Ta2TiC3 (space group No. 164), -1.5% biaxial strain in the (11-20) plane by DFT (PBE) → E(ε) − E(0) 9.985 meV atom⁻¹, average in-plane normal stress (+ tensile, − compressive) -9.987 GPa
FeCoPdAu (space group Pmmm), +1.5% shear strain between [001] and [100] by SevenNet-l3i5 (machine-learned potential) → E(ε) − E(0) 0.870 meV atom⁻¹, shearing stress (τ) 1.309 GPa
AuAg2Bi2 (space group No. 64), -1.2% biaxial strain in the (100) plane by r2SCAN meta-GGA → E(ε) − E(0) 2.534 meV atom⁻¹, average in-plane normal stress (+ tensile, − compressive) -1.644 GPa
Zn6WTeN8 (space group Pm), -2.4% uniaxial strain along [001] by SevenNet-l3i5 (machine-learned potential) → E(ε) − E(0) 3.429 meV atom⁻¹, uniaxial stress σ (positive in tension) -3.519 GPa
rock-salt cesium fluoride, +1% biaxial strain in the (001) plane by DFT (PBEsol) → E(ε) − E(0) 0.794 meV atom⁻¹, average in-plane normal stress (+ tensile, − compressive) 0.499 GPa
Zn2Cd2SeTe3 (space group R3m), -3.6% biaxial strain in the (0001) plane by MACE-MPA-0 (machine-learned potential) → E(ε) − E(0) 21.63 meV atom⁻¹, average in-plane normal stress (+ tensile, − compressive) -3.186 GPa
CdZnAsI (space group No. 160), -3% biaxial strain in the (0001) plane by PET-OMAD-S (machine-learned potential) → E(ε) − E(0) 18.51 meV atom⁻¹, average in-plane normal stress (+ tensile, − compressive) -3.429 GPa
MgInAlO4 (space group No. 160), +2% uniaxial strain along [1-100], other dimensions held by DFT (PBEsol) → E(ε) − E(0) 3.468 meV atom⁻¹, uniaxial stress σ (positive in tension) 4.887 GPa